interstitial H in a non-crystalline In-Ga-Mg mixed oxide (In:Ga:Mg = 1:1:1 by moles of metal) | HSE06 + transition-state theory with r2SCAN prefactors (remark: a learned potential made the glass; the activation energy is too high, to judge by measurements on In-Ga-Zn oxides) | SD over samples of the activation energy for defect diffusion (charge +1, 100–400 °C) 0.34 eV
H at an interstitial site in amorphous Ga-Zn oxide (Ga:Zn = 1:2 at. ratio) | r2SCAN + transition-state theory (remark: a learned potential made the glass; the activation energy is too high, to judge by measurements) | SD over samples of the activation energy for defect diffusion (charge +1, 100–400 °C) 0.16 eV
O-site vacancy in amorphous quaternary In–Ga–Zn–O, In:Ga:Zn = 10:1:1 | r2SCAN + transition-state theory (remark: a learned potential made the glass; not checked against measurements) | SD over samples of the activation energy for defect diffusion (charge +2, 100–400 °C) 0.15 eV
H at an interstitial site in amorphous In-Hf oxide (In:Hf = 5:1 at. ratio) | HSE06 + transition-state theory with r2SCAN prefactors (remark: a learned potential made the glass; the activation energy is too high, to judge by measurements on In-Ga-Zn oxides) | SD over samples of the activation energy for defect diffusion (charge +1, 100–400 °C) 0.22 eV
O-site vacancy in amorphous quaternary In–Ga–Zn–O, In:Ga:Zn = 1:1:2 | r2SCAN + transition-state theory (remark: a learned potential made the glass; not checked against measurements) | SD over samples of the activation energy for defect diffusion (charge +2, 100–400 °C) 0.12 eV